DFT results

When the gas-phase formation of Mo(CH3O)I3 and HI from MoI4 and CH3OH by protonolysis is calculated with ωB97X-D3(BJ), the length of the new molybdenum–oxygen bond in the first reaction product is 1.82 Å, the Mayer bond order (MBO) of the newly formed Mo–O bond in the first product is 1.06, the net atomic charge of Mo in the first product by Hirshfeld partitioning is 0.48 e, the newly formed H–I bond distance in product 2 is 1.61 Å and the MBO of the newly formed H–I bond in product 2 is 0.99.